Calculated properties

Ti vacancy in a stack of amorphous HfO2 between TiN(001) electrodes with 5.2 more O per nm², 4.3 Å inside the electrode from interface 1, at a site bonded to 6 N, 8.6×10¹³ per cm² | HSE06 (remark: one site in one model; only its sign was checked against measurements) | Δφbn (positive if EWF rises): 0.05 eV